{"compound": "B6NP5", "space_group": "Pmm2", "method": "GFN1-xTB (tight binding)", "remark": "without LO-TO splitting", "highest phonon wavenumber at q = 0 (without LO–TO splitting) [cm-1]": 859}
{"compound": "ScPdLiAl", "space_group": "I-4m2", "method": "BEEF-vdW", "enthalpy of formation [eV/atom]": -0.6}
{"compound": "HfZrMo4O16", "space_group": "C2/m", "system": "+1% uniaxial strain along [100]", "method": "PET-OMAD-S (machine-learned potential)", "atomic volume [Å^3/atom]": 17}
{"compound": "MgCd3SSe3", "space_group": "P3m1", "system": "-4.5% biaxial (0001) strain at constant perpendicular cell length", "method": "HSE06", "theoretical Eg [eV]": 2.1}
{"compound": "CaLaPd2Pb2", "space_group": "P-3m1", "method": "PBEsol", "enthalpy of formation [eV/atom]": -0.7}
{"compound": "C6H16ClN", "space_group": "P31c", "system": "at 1 GPa", "method": "r2SCAN+D3(BJ)", "wavenumber of the lowest-lying optical phonon at the Brillouin zone centre (negative if imaginary) [cm-1]": 43.11}
{"compound": "Ge4SSe3", "space_group": "Pm", "system": "+1% uniaxial strain along [010]", "method": "PBE0", "theoretical lowest direct band-gap energy E_dir [eV]": 2.319}
{"compound": "In2GaAlSb4", "space_group": "Amm2", "system": "+0.5% biaxial strain parallel to (001)", "method": "r²SCAN", "atomic volume [Å^3/atom]": 32}
{"compound": "Ta7Mo", "space_group": "P4/mmm", "system": "+1% biaxial strain in the (001) plane", "method": "r²SCAN", "DOS near EF (about ±0.2 eV) [states/eV per atom]": 1.191, "⟨σ∥⟩ (tension positive) [GPa]": 2.289}
{"compound": "In4Ga2Se5S", "space_group": "P3m1", "system": "at p = 2 GPa", "method": "MS-B86bl", "harmonic mean of the directional hole effective masses [m_0]": 0.222}
{"compound": "C12H4F4Cl2O2", "space_group": "P-1", "system": "at p = 2 GPa", "method": "rVV10", "wavenumber of the lowest-lying optical phonon at the Brillouin zone centre (negative if imaginary) [cm-1]": 50.81}
{"compound": "ZrSnSSe3", "space_group": "Cm", "system": "+1.6% biaxial strain in the (100) plane, other dimensions held", "method": "v2-sregTM", "theoretical Eg [eV]": 0.0}